DFT results

At the r²SCAN+rVV10 level, Cs2Cd2AsP (P4mm) shows a ΔE$_{f}$ of -0.5 eV per atom. According to r²SCAN+rVV10, K2TlI3 (Immm) has a Bader volume averaged over K sites of 22.8 Å^3, a Bader volume averaged over Tl sites of 34.3 Å^3 and a Bader volume averaged over I sites of 58.8 Å^3.